At the r²SCAN+rVV10 level, Na2Ge2Se5 (space group Pna21) shows a net magnetic moment μ of 0.0 μ_B/atom.
According to GGA-PBEsol, Zr4PbB2N2 (space group P-6m2, hexagonal) has a modulus of elasticity in shear of 110 GPa and a Young's modulus of 275 GPa.
At the r²SCAN level, ScGa2O2 (0001) (space group R-3m, rhombohedral) shows a specific surface energy of 0.2 J/m².
According to the study of adsorption in HSE06 (starting from r²SCAN's structures), NiGeTeO6 (0001) (space group P312, trigonal) (slab: large) has a ΔE_ads(OH) at the HSE06 level of 1.60 eV.
At the r²SCAN level, Zr2Ta2SnC3Sb (space group P3m1) shows a net magnetic moment μ of 0.0 μ_B/atom.
According to r²SCAN, Pb2(PO4)Cl (space group P2_1/c, monoclinic) has a crystallographic density Dx of 6.14 g/cm³, a decomposition energy (negative if stable) of 6 meV atom⁻¹ and an atomization energy per atom of 4.67 eV/atom.
According to r²SCAN, Ba2ZnHfO5 (space group Imma, orthorhombic) has a crystallographic density Dx of 7.19 g/cm³, a decomposition energy (negative if stable) of 40 meV atom⁻¹ and an atomization energy per atom of 5.90 eV/atom.
At the r²SCAN level, the (310) surface of Zr2MoSi2 (space group P4/mbm) shows a specific surface energy of 2.4 J/m².
According to r²SCAN, La9Ni38 (space group R-3m) has a cell volume per atom of 15 Å^3/atom.
According to GGA-PBEsol, Na2Hf3N4 (space group R-3m) has a modulus of elasticity in shear of 40 GPa and a Young's modulus of 104 GPa.
According to r²SCAN+rVV10, Pd3Cu2Au4Sn (115) (space group Pmmm, orthorhombic) has a specific surface energy of 1.4 J/m².
At the r²SCAN level, Ti4CoGa (space group P4/mcc, tetragonal) (nonmagnetic calculation) shows a cell volume per atom of 16 Å^3/atom.